Calculated properties

transition-state theory on r²SCAN+rVV10 predicts that the reaction [C7H6O]* + Mo(CO)6 → [C7H6O]Mo(CO)5* + CO at a full inhibitor layer of benzaldehyde (bound by benzaldehyde → benzaldehyde*; 2.2 per nm²), less one molecule per cell, on bare TiN(100) (1.78 nm² cell, gas at 10 Pa) (remark: not checked against measurements; with estimated vibrations) has a log10 γ (γ = reaction probability per collision) at 250 °C of -0.5.